DFT results

| Compound | Symmetry | Method | Result |
|---|---|---|---|
| Ba5Mn3O12Cl | P63/m | r2SCAN+U shifted to the HSE06 gap | zero-frequency electronic refractive index 1.92; electronic part of the relative permittivity (εel) 3.69; refractive index n (λ = 589 nm) 1.97; optical anisotropy Δn in the long-wavelength limit 0.008; birefringence at 589 nm 0.012; νd 23 |
| Bi7LaO24Ti6 | P1 | r2SCAN shifted to the HSE06 gap + SOC | zero-frequency electronic refractive index 2.38; electronic part of the relative permittivity (εel) 5.66; refractive index n (λ = 589 nm) 2.47; optical anisotropy Δn in the long-wavelength limit 0.059; birefringence at 589 nm 0.071; νd 21 |
| Na8P4Sn | Fd-3m | r2SCAN shifted to the HSE06 gap | zero-frequency electronic refractive index 2.49; electronic part of the relative permittivity (εel) 6.19; refractive index n (λ = 589 nm) 2.69; absorption threshold for vertical transitions at α = 1 μm⁻¹ 1.37 eV; calculated absorption onset energy minus bandgap 0.05 eV; absorption threshold for vertical transitions at α = 10 μm⁻¹ 2.55 eV |
| SSeTlY | P-6m2 | r2SCAN+rVV10 shifted to the HSE06 gap | zero-frequency electronic refractive index 2.64; electronic part of the relative permittivity (εel) 6.99; refractive index n (λ = 589 nm) 2.85; optical anisotropy Δn in the long-wavelength limit 0.099; birefringence at 589 nm 0.121; absorption threshold for vertical transitions at α = 1 μm⁻¹ 3.22 eV |
| C8H18N2S | P-1 | r2SCAN+rVV10 shifted to the HSE06 gap | zero-frequency electronic refractive index 1.67; electronic part of the relative permittivity (εel) 2.77; refractive index n (λ = 589 nm) 1.70; optical anisotropy Δn in the long-wavelength limit 0.246; birefringence at 589 nm 0.301; νd 23 |
| CrO8Ta2Zn2 | C2/c | r2SCAN+U shifted to the HSE06 gap | zero-frequency electronic refractive index 2.15; electronic part of the relative permittivity (εel) 4.64; refractive index n (λ = 589 nm) 2.29; optical anisotropy Δn in the long-wavelength limit 0.039; birefringence at 589 nm 0.114; absorption threshold for vertical transitions at α = 1 μm⁻¹ 2.32 eV |
| Na2CeF6 | P321 | r2SCAN shifted to the HSE06 gap | zero-frequency electronic refractive index 1.61; electronic part of the relative permittivity (εel) 2.60; refractive index n (λ = 589 nm) 1.65; optical anisotropy Δn in the long-wavelength limit 0.006; birefringence at 589 nm 0.008; νd 23 |
| Al2Cs2O7Sb2 | P-3m1 | r2SCAN shifted to the HSE06 gap | zero-frequency electronic refractive index 1.77; electronic part of the relative permittivity (εel) 3.13; refractive index n (λ = 589 nm) 1.81; optical anisotropy Δn in the long-wavelength limit 0.058; birefringence at 589 nm 0.069; νd 28 |